According to r2SCAN, YBe2B5O11 (Pna2_1) has a shear modulus of 61 GPa and a Young's modulus of elasticity of 155 GPa.

At the an optimally tuned hybrid (PBE-based, with a spin-orbit correction) level, GaMg2CuSe4 (I-42m) shows a calculated difference between the minimum direct gap and the fundamental gap with the optimally tuned hybrid functional of 0.00 eV.

According to r2SCAN+rVV10, the InHg8(111) surface (C2/m) has a surface energy γ of 0.5 J m-2.

At the r2SCAN level, MgZrNb2O8 (P2) shows a mass density of 5.11 g/cm3, an energy relative to competing phases of 20 meV/atom and an energy of cohesion of 6.74 eV atom⁻¹.

At the r2SCAN level, Sc3ZrN4 (Cmmm) shows a total magnetic moment per atom of 0.0 μB/atom.

Experiment gives Y5Ge3 (P63/mcm) a density of 5.57 g/cm³ (Mn5Si3 type, X-ray diffraction). According to r2SCAN, Y5Ge3 (P6_3/mcm) has a mass density of 5.46 g/cm3, an energy relative to competing phases of -41 meV/atom, an energy of cohesion of 4.97 eV atom⁻¹ and a D(EF) of 0.48 per eV per atom.

According to r2SCAN, wurtzite MgTe has a high-frequency dielectric constant of 4.96.

According to r2SCAN+U, BaMn2O9P2 (C2) has a mass density of 4.03 g/cm3 and an energy relative to competing phases of 31 meV/atom.

At the r2SCANh level, zircon-type CrYO4 shows a calculated electronic band gap of 1.5 eV.

According to r2SCAN, Ca2Ge3O8 (C2/m) has a total (electronic + ionic) dielectric constant of 10.

According to phonons at Γ and the response to a field (r2SCAN+rVV10), gamma-GeTe (Pnma) has a low-frequency dielectric constant used as input to AMSET of 23.8 and an effective polar-optical-phonon (POP) energy of 20 meV.

According to Boltzmann equation in PBEsol, AgAlTe2 (I-42d) (temperature: 300) has a PBEsol-BTE ⟨κ_lat⟩ at 300 K of 2.16 W/(m K), a smallest eigenvalue of κ_lat (PBEsol, phonon BTE, T = 300 K) of 2.04 W/(m K), a PBEsol-BTE phonon thermal conductivity anisotropy factor (maximum/minimum) at T = 300 K of 1.09, an average phonon linewidth-to-frequency ratio at 300 K from the Boltzmann transport equation with PBEsol of 2.31 % and a ratio of off-diagonal to total phonon thermal conductivity at 300 K in a PBEsol BTE calculation of 3.74 %.

At the PBE0 level, LiLaC2O6 (C2/c) shows an Eg (PBE0) of 7.73 eV.

At the r2SCAN+U level, CaCoTiAs3O12 (R3c) shows a calculated direct band gap of 1.79 eV and a bandgap calculated with spin–orbit coupling (SOC) of 1.68 eV.

At the r2SCAN level, Nb5SrSe8 (C2/m) (remark: the magnetic order is undecided) shows a largest site-resolved magnetic moment of 0.18 μ_B, a spontaneous magnetization of 0.00 T, an abs(P(EF)) of 0.00 % and an energy advantage of parallel spin alignment over the best alternative arrangement of 0.0 meV per magnetic atom.

According to Meep, on r2SCAN with the gap of HSE06, Bi2BaO4 (C2/m) (gap: HSE06, wavelength: 532, pitch: 239, height: 266) has a zone efficiency of a planar lens at 532 nm of 32 %.

At the r2SCAN level, the Ga8Rh3Ho3(011) surface (Immm) shows a surface energy γ of 1.4 J m-2.

At the r2SCAN level, Zr2ScN3 (P-3m1) shows a cell volume per atom of 12 Å^3/atom.

According to r2SCAN, with independent particles, Zn2Mn (I4_1/amd) has an optical constant k of the film at 248 nm of 2.37 and a film refractive index at 248 nm of 1.85.

At the r2SCAN level, BiSc2Te (P6_3/mmc) shows an E_form of -1.1 eV atom⁻¹.

According to r2SCAN, InZnAg3 (P2_1/m) has a total magnetic moment per atom of 0.0 μB/atom.

According to r2SCAN, SnBa4Sb (I4_1/amd) has a largest site-resolved magnetic moment of 0.05 μ_B, a spontaneous magnetization of 0.04 T and an abs(P(EF)) of 44 %.

At the r2SCAN level, Cu3Ca2Si5 (Ibam) shows a total magnetic moment per atom of 0.0 μB/atom.

At the HSE06 level, Ca4SrO5 (C2/m) shows a calculated direct band gap of 5.48 eV.